Compound	System	Theory	Remark	Core-level Cl 2p binding-energy shift (relative to Cl on C's site at charge +3) [eV]
4H-silicon carbide	B_{Si}-Cl_{C} associate, 4H polytype, charge +2, on the Si site with 4 C at 1.88 to 1.89 Å and the C site with 4 Si at 1.88 to 1.90 Å, atom: Cl with 3 Si at 2.24 to 2.25 Å and 1 B at 2.37 Å, part of the defect	PBEsol ΔSCF on r2SCAN geometries	such values missed their lab check, which had only other elements	-0.67